Calculated properties

amorphous InGaO_x (In/Ga = 2/1), In atom (neighbours O at 2.11, 2.15, 2.21, 2.26 and 2.26 Å; H at 1.85 Å; nearest metal Ga at 3.01 Å; 1.85 Å from the defect) at an O vacancy holding one H (charge -1; as H on metal; the missing O was bonded to 2 In and 1 Ga; nearest metals In at 1.9 Å, In at 2.0 Å, Ga at 2.8 Å, In at 3.4 Å and In at 3.4 Å) | r²SCAN (remark: such values missed their lab check, which had only other elements; a learned potential made the glass; it may ionize in a larger cell; metals trap two of the electrons, and in HSE06 such forms are almost never as stable as charge +1; includes a lasting rearrangement of the glass) | ¹¹⁵In C_Q 227 MHz | EFG tensor asymmetry 0.44